DFT results

crystal; symmetry; case; theory; remark; isotropic HFCC of ²⁹Si [MHz]; b(²⁹Si) (A∥ = a + 2b) [MHz]
Si; -; boron–silicon defect pair (B_Si–Si_i), charge 0, spin 1/2, about Cs symmetry, nucleus: Si with 4 Si at 2.34 to 2.35 Å, 3.48 Å from the atom with the most spin, mean of 2 alike; DFT-HSE06; "this charge is never the stable one; the isotropic part lacks core polarization"; -27.3; -3.31
zincblende Si0.5Ge0.5; F-43m; iron interstitial defect, an ordered alloy, charge 0, spin 1, about Td symmetry, nucleus: Si with 4 Ge at 2.40 Å, 6.05 Å from the atom with the most spin, mean of 12 alike; DFT-HSE06; the isotropic part lacks core polarization; 0.97; -0.02
quartz (SiO2); P3_221; carbon–oxygen defect pair (C_Si–O_i), charge +1, spin 1/2, about C1 symmetry, nucleus: Si with 4 O at 1.61 Å, 3.2 Å from the atom with the most spin; r2SCAN on HSE06 geometries; the isotropic part lacks core polarization; 0.57; -0.34
β-Si3N4; -; zinc substitutional on silicon, charge 0, spin 1, about Cs symmetry, nucleus: Si with 4 N at 1.66 to 1.76 Å, 3.52 Å from the atom with the most spin, mean of 2 alike; r2SCAN on HSE06 geometries; the isotropic part lacks core polarization; 3.86; -0.19
4H-SiC; -; carbon-site vacancy, 4H polytype, charge +1, spin 1/2, on the quasi-cubic site of C, about Cs symmetry, nucleus: Si with 3 C at 1.85 to 1.90 Å, with the most spin; DD-PBE0 on HSE06 geometries; the isotropic part lacks core polarization; -149; -20.7
o-HfO2; Pca2_1; silicon substitutional on hafnium, charge -1, spin 1/2, about C1 symmetry, nucleus: Si with 3 O at 1.68 to 1.71 Å, part of the defect and with the most spin; PBEsol on HSE06 geometries; "the electron may be partly the host's own; the isotropic part lacks core polarization"; -1642; -51.6
sinoite (Si2N2O); -; tin substitutional on silicon, charge -1, spin 1/2, about C1 symmetry, nucleus: Si with 1 O at 1.61 Å and 3 N at 1.66 to 1.75 Å, 3.07 Å from the atom with the most spin; PBEsol on HSE06 geometries; "this charge is never the stable one; the isotropic part lacks core polarization"; 4.07; -1.56